First-principles data

* Pd2AuCu2, (001) film, about 9 Å thick ({110} on the underlying tetragonal axes), with Zn for the outermost Pd: HSEsol work function Φ 4.1 eV